SiO₂ (amorphous, 4.1 surface OH per nm²), O atom (in a molecule with no bond to the surface; bonded to H and C; accepting an H bond from O, donating an H bond to O) of intact adsorbed MeOH, coverage 0.69 per nm²; r2SCAN ΔSCF on r2SCAN+rVV10 geometries (remark: not checked against measurements; one small patch, and a learned potential made the glass; the surface is metastable, as it has a lower form); core-level O 1s binding-energy shift (relative to O bonded to H and C in gaseous MeOH): -0.33 eV; initial-state part of the O 1s shift (relative to O bonded to H and C in gaseous MeOH): 0.96 eV; final-state (screening) part of the O 1s shift (relative to O bonded to H and C in gaseous MeOH): -1.29 eV
W(110)/a-HfO₂/W(110) MIM structure with 6.2 added oxygen atoms per nm², O atom (bonded to 4 Hf at 2.09 to 2.26 Å; 3.6 Å into the amorphous HfO2 from the electrode's outer plane) in a stack; PBEsol ΔSCF on r2SCAN geometries (remark: atoms' shifts narrowly missed their lab check; one small model of the interface; the stack has a lower, rebuilt form; the shift's zero is unsure by a few tenths of an eV); core-level O 1s binding-energy shift (relative to the mean line 3 to 5.5 Å from the metal in the amorphous HfO2): 0.02 eV; initial-state part of the O 1s shift (relative to the mean line 3 to 5.5 Å from the metal in the amorphous HfO2): 0.03 eV; final-state (screening) part of the O 1s shift (relative to the mean line 3 to 5.5 Å from the metal in the amorphous HfO2): -0.01 eV
a-InGaZnO (In:Ga:Zn = 3:2:1), O atom (of a hydroxyl; neighbours Ga at 1.92 Å (which has 5 O), In at 2.26 Å (6 O), In at 2.54 Å (6 O); H at 1.028 Å; 1.03 Å from the defect) at interstitial H (charge -1; as a hydroxyl; nearest metals Ga at 2.3 Å, Zn at 2.5 Å, Ga at 2.6 Å, In at 2.8 Å and In at 2.8 Å); LAK ΔSCF on r2SCAN geometries (remark: a learned potential made the glass; metals trap two of the electrons, and in HSE06 such forms are almost never as stable as charge +1; includes a lasting rearrangement of the glass; without the cell's charged background, about 0.2 eV higher per unit of positive charge); core-level O 1s binding-energy shift (relative to its element's mean in the defect-free film): 1.41 eV
bilayer of a-HfO₂ on top of a-Al₂O₃, O atom (bonded to 3 Hf at 2.06 to 2.15 Å; 0.7 Å into the amorphous HfO2 from the interface) in a stack; HSE06 ΔSCF (remark: atoms' shifts narrowly missed their lab check; one small model of the interface); core-level O 1s binding-energy shift (relative to the mean line inside the amorphous HfO2): 0.07 eV
a-InGaZnO (In:Ga:Zn = 1:2:1), O atom (neighbours Ga at 1.81 Å (which has 4 O), Ga at 1.92 Å (5 O), In at 2.19 Å (6 O); 1.67 Å from the defect) at an O vacancy (charge +2; the missing O was bonded to 3 Ga; nearest metals Ga at 2.0 Å, Ga at 2.1 Å, Ga at 2.2 Å, Zn at 2.7 Å and Zn at 3.1 Å); HSE06 ΔSCF on r2SCAN geometries (remark: not checked against measurements; a learned potential made the glass; without the cell's charged background, about 0.2 eV higher per unit of positive charge); core-level O 1s binding-energy shift (relative to its element's mean in the defect-free film): 0.23 eV
amorphous ternary oxide containing indium and zinc in a mole ratio of 1 to 1, O atom (neighbours Zn at 1.96 Å (which has 4 O), In at 2.02 Å (5 O), In at 2.14 Å (6 O)), defect-free, quenched sample 1; r2SCAN ΔSCF (remark: not checked against measurements; a learned potential made the glass); core-level O 1s binding-energy shift (relative to its element's mean in the defect-free film): -0.31 eV
m-HfO₂(001) on a-SiO₂, O atom (bonded to 2 Si at 1.63 Å with an angle of 135°; 4.0 Å from the defect's centre; 4.5 Å into the amorphous SiO2 from the interface) at interstitial H (charge +1; 6.7 Å into the amorphous SiO2 from the interface) in a stack; HSE06 ΔSCF (remark: atoms' shifts narrowly missed their lab check; one small model of the interface; includes this model's interface dipole); core-level O 1s binding-energy shift (relative to the mean line inside the monoclinic HfO2 without the defect): 2.73 eV
bare a-InGaZnO₄ surface, O atom (bonded to N) of intact adsorbed N2O, coverage 0.86 per nm²; PBEsol ΔSCF on r2SCAN+rVV10 geometries (remark: not checked against measurements; one small patch, and a learned potential made the glass; less sure, as electrons probably drifted into a level that the hole pulls down); core-level O 1s binding-energy shift (relative to O bonded to N in gaseous N2O): -0.41 eV
a-InGaZnO (In:Ga:Zn = 4:1:1), O atom (neighbours Ga at 1.79 Å (which has 4 O), In at 2.08 Å (5 O), In at 2.17 Å (6 O); 2.7 Å from the defect) at an O vacancy holding one H (charge +1; as H on metal; the missing O was bonded to 2 In and 1 Ga; nearest metals In at 2.0 Å, In at 2.2 Å, Ga at 2.9 Å, In at 3.3 Å and In at 3.9 Å); LAK ΔSCF on r2SCAN geometries (remark: not checked against measurements; a learned potential made the glass; includes a lasting rearrangement of the glass; without the cell's charged background, about 0.2 eV higher per unit of positive charge); core-level O 1s binding-energy shift (relative to its element's mean in the defect-free film): 0.26 eV
a-HfO₂ on monolayer MoS₂, O atom (bonded to 1 H at 1.01 Å and 3 Hf at 2.23 to 2.28 Å; bonded to the added H; 3.7 Å into the amorphous HfO2 from the interface) at interstitial H (charge +1; 3.7 Å into the amorphous HfO2 from the interface) in a stack; PBEsol ΔSCF on HSE06+D3(BJ) geometries (remark: atoms' shifts narrowly missed their lab check; one small model of the interface); core-level O 1s binding-energy shift (relative to the same atom without the defect): 1.61 eV; initial-state part of the O 1s shift (relative to the same atom without the defect): 1.10 eV; final-state (screening) part of the O 1s shift (relative to the same atom without the defect): 0.51 eV
amorphous ternary oxide containing indium and gallium in a mole ratio of 1 to 5, O atom (neighbours Ga at 1.83 Å (which has 4 O), Ga at 2.01 Å (5 O), In at 2.24 Å (5 O); 3.27 Å from the defect) at an O vacancy (charge 0; the missing O was bonded to 2 In and 2 Ga; nearest metals In at 2.0 Å, In at 2.0 Å, Ga at 2.1 Å, Ga at 2.5 Å and Ga at 3.1 Å); HSE06 ΔSCF on r2SCAN geometries (remark: not checked against measurements; a learned potential made the glass); core-level O 1s binding-energy shift (relative to its element's mean in the defect-free film): -0.65 eV
zincite (ZnO), oxygen divacancy (V_O–V_O), charge +2, atom: O with 4 Zn at 1.89 to 2.03 Å, 3.2 Å from the defect; HSE06 ΔSCF on r2SCAN geometries (remark: such values missed their lab check); core-level O 1s binding-energy shift (relative to the perfect crystal): 0.93 eV
a-InGaZnO (In:Ga:Zn = 1:3:6), O atom (neighbours Ga at 1.83 Å (which has 4 O), Zn at 2.05 Å (4 O), Zn at 2.20 Å (4 O), In at 2.24 Å (5 O); 3.28 Å from the defect) at an O vacancy (charge +2; the missing O was bonded to 1 Ga and 3 Zn; nearest metals Zn at 2.1 Å, Zn at 2.4 Å, Ga at 2.5 Å, Ga at 2.9 Å and Zn at 3.2 Å); LAK ΔSCF on r2SCAN geometries (remark: not checked against measurements; a learned potential made the glass; the structure isn't a minimum in HSE06; includes a lasting rearrangement of the glass; without the cell's charged background, about 0.2 eV higher per unit of positive charge); core-level O 1s binding-energy shift (relative to its element's mean in the defect-free film): 0.11 eV
amorphous form of In₂O₃, O atom (neighbours In at 2.07 Å (which has 5 O), In at 2.14 Å (5 O), In at 2.18 Å (5 O), In at 2.33 Å (6 O)), defect-free, quenched sample 4; HSE06 ΔSCF on r2SCAN geometries (remark: not checked against measurements; a learned potential made the glass); core-level O 1s binding-energy shift (relative to its element's mean in the defect-free film): 0.26 eV
bilayer of a-Al₂O₃ on top of a-InGa₃Zn₂O₈, O atom (bonded to 3 Al at 1.74 to 1.89 Å; 2.5 Å from the defect's centre; 5.1 Å into the amorphous Al2O3 from the interface) at an O vacancy (charge 0; 5.2 Å into the amorphous Al2O3 from the interface) in a stack; r2SCAN ΔSCF on HSE06 geometries (remark: atoms' shifts narrowly missed their lab check; one small model of the interface); core-level O 1s binding-energy shift (relative to the same atom without the defect): -0.09 eV
bare Ir(111) slab, O atom (bonded to N, and to Ir of the surface) of intact adsorbed N2O, coverage 0.98 per nm²; r2SCAN ΔSCF on r2SCAN+rVV10 geometries (remark: not checked against measurements; at best metastable, as a reacted form is lower); core-level O 1s binding-energy shift (relative to O bonded to N in gaseous N2O, after adding the adsorbate-free surface's work function): -5.91 eV; initial-state part of the O 1s shift (relative to O bonded to N in gaseous N2O, after adding the adsorbate-free surface's work function): -0.79 eV; final-state (screening) part of the O 1s shift (relative to O bonded to N in gaseous N2O, after adding the adsorbate-free surface's work function): -5.12 eV
amorphous form of Ga₂O₃, O atom (neighbours Ga at 1.81 Å (which has 4 O), Ga at 1.92 Å (4 O), Ga at 1.94 Å (5 O); H at 2.26 Å; 2.26 Å from the defect) at an O vacancy holding one H (charge -1; as H on metal; the missing O was bonded to 3 Ga; nearest metals Ga at 1.3 Å, Ga at 1.8 Å, Ga at 2.5 Å, Ga at 3.0 Å and Ga at 3.1 Å); HSE06 ΔSCF on r2SCAN geometries (remark: not checked against measurements; a learned potential made the glass; metals trap two of the electrons, and in HSE06 such forms are almost never as stable as charge +1; without the cell's charged background, about 0.2 eV higher per unit of positive charge); core-level O 1s binding-energy shift (relative to its element's mean in the defect-free film): -0.48 eV
metal-insulator-metal stack of amorphous HfO₂ and amorphous SiO₂ with TiN(001) electrodes (oxygen excess of 1.7 nm⁻²), O atom (bonded to 1 Ti at 2.06 Å, 2 Hf at 2.14 to 2.21 Å and 1 La at 2.48 Å; bonded to the added La; 2.1 Å into the amorphous HfO2 from the electrode's outer plane) at La on Hf's site (2.9 Å into the amorphous HfO2 from the electrode's outer plane) in a stack; LAK ΔSCF on r2SCAN geometries (remark: atoms' shifts narrowly missed their lab check; one small model of the interface; includes a wider rearrangement of the stack); core-level O 1s binding-energy shift (relative to the same atom without the defect): -0.44 eV
bilayer of a-HfO₂ on top of a-InGa₃Zn₂O₈, O atom (bonded to 2 Ga at 1.80 to 1.91 Å and 1 Zn at 1.95 Å; 2.7 Å from the defect's centre; 5.6 Å into the amorphous InGa3Zn2O8 from the interface) at an O vacancy with added N (charge 0; spin moment 1 μB; 6.4 Å into the amorphous InGa3Zn2O8 from the interface) in a stack; r2SCAN ΔSCF on HSE06 geometries (remark: atoms' shifts narrowly missed their lab check; one small model of the interface; the mean of any spin-split line); core-level O 1s binding-energy shift (relative to the mean line inside the amorphous InGa3Zn2O8 without the defect): -0.05 eV
Si4O5N2 on Si(001), O atom (bonded to 2 Si at 1.61 to 1.63 Å with an angle of 126°; 3.3 Å from the defect's centre; 5.4 Å into the amorphous Si4O5N2 from the interface) at a Si dangling bond (backed by two N and one O) with added F (charge 0; 2.4 Å into the amorphous Si4O5N2 from the interface) in a stack; r2SCAN ΔSCF on HSE06 geometries (remark: atoms' shifts narrowly missed their lab check; one small model of the interface); core-level O 1s binding-energy shift (relative to the mean line inside the amorphous Si4O5N2 without the defect): -0.19 eV
p(2×2) asymmetric-dimer reconstruction of clean Si(100), O atom (bonded to S, and to Si of the surface; one of 2 alike) of intact adsorbed SO2, coverage 0.85 per nm²; HSE06 ΔSCF on r2SCAN+rVV10 geometries (remark: not checked against measurements); core-level O 1s binding-energy shift (relative to O bonded to S in gaseous SO2): -3.16 eV
bilayer of a-SiO₂ on top of a-InGaZnO₄, O atom (bonded to 2 Ga at 1.84 to 1.85 Å and 1 In at 2.37 Å; 1.9 Å from the defect's centre; 3.8 Å into the amorphous InGaZnO4 from the interface) at a Ga vacancy with added H (charge 0; 2.8 Å into the amorphous InGaZnO4 from the interface) in a stack; r2SCAN ΔSCF on HSE06 geometries (remark: atoms' shifts narrowly missed their lab check; one small model of the interface; includes a wider rearrangement of the stack); core-level O 1s binding-energy shift (relative to the mean line inside the amorphous InGaZnO4 without the defect): -0.05 eV
alpha-Al2O3 in R-3c, Se on O's site, charge 0, atom: O with 4 Al at 1.77 to 2.06 Å, 3.9 Å from the defect; HSE06 ΔSCF on r2SCAN geometries (remark: such values missed their lab check); core-level O 1s binding-energy shift (relative to the perfect crystal): 0.40 eV
(1̄11)-oriented monoclinic HfO₂ after surface hydroxylation (2.3 × 10¹⁴ terminal and 2.3 × 10¹⁴ bridging OH groups/cm²), O atom (in C9H17HfN2O3; bonded to H and O, and to Hf of the surface; donating an H bond to O) of the adsorbed product of the step O-Hf(C5H5)(NMe2)2* + O3 → O-Hf(C5H5)(NMe2)(NMeCH2-OOOH)* (earlier: HfCp(NMe2)3 binds at O-H and loses NMe2 as HNMe2), coverage 0.76 per nm²; r2SCAN ΔSCF on r2SCAN+rVV10 geometries (remark: not checked against measurements; the product may have lower forms; less sure, as electrons probably drifted into a level that the hole pulls down); core-level O 1s binding-energy shift (relative to O bonded to O in gaseous O3): -3.63 eV; final-state (screening) part of the O 1s shift (relative to O bonded to O in gaseous O3): -2.38 eV